formula  space group  case  functional  remark  result
monoclinic HfO2  P2_1/c  C_O-C_O, -2 charge state, on two oxygen sites, the first with 4 hafnium neighbors at 2.14–2.25 Å, the second with 3 at 2.04–2.14 Å  r2SCAN  such values missed their lab check  initial-state ΔEB(O 1s) w.r.t. perfect crystal (one atom at r = 3.4 Å from defect center, higher-valued of 2 site types at this r) -0.27 eV; initial-state O 1s core-level binding energy shift relative to the pristine crystal for an atom 3.6 Å from the defect center -0.38 eV; initial-state O 1s core-level binding energy shift relative to the pristine crystal for an atom 4.5 Å from the defect center -0.57 eV; initial-state O 1s core-level binding energy shift relative to the pristine crystal for an atom 5.2 Å from the defect center -0.73 eV; initial-state O 1s core-level binding energy shift relative to the pristine crystal for an atom 5.3 Å from the defect center -0.65 eV
zinc-blende InP  -  Al_In center, uncharged defects, concentration 1×10^20 cm^-3  HSE06 (partly with r2SCAN force constants) + T-matrix and Boltzmann transport  the same calculation in r2SCAN missed its lab check  300 K lattice thermal conductivity with phonon MFPs boundary-limited to 20 nm 4.08 W/m·K; 300 K lattice thermal conductivity with phonon MFPs boundary-limited to 100 nm 9.60 W/m·K; 300 K lattice thermal conductivity with phonon MFPs boundary-limited to 1000 nm 21.7 W/m·K
amorphous In-Ga oxide (In:Ga = 1:1)  -  O atom (bonded to 2 In and 1 Ga; 3.95 Å from the defect) at an O vacancy holding one H (charge +1; as H on metal; the missing O was bonded to 4 In; nearest metals In at 2.2 Å, In at 2.3 Å, In at 2.4 Å, In at 2.5 Å and In at 3.7 Å)  LAK on r2SCAN geometries  such values missed their lab check; a learned potential made the glass  nuclear quadrupole coupling constant C_Q of ¹⁷O 5.12 MHz
extra K atom in amorphous fluorosilicate glass (SiOF) with 7% F  -  EF at midgap  HSE06 on r2SCAN geometries  not checked against measurements; the glass is a bond-switching model  ground-state charge state 1 e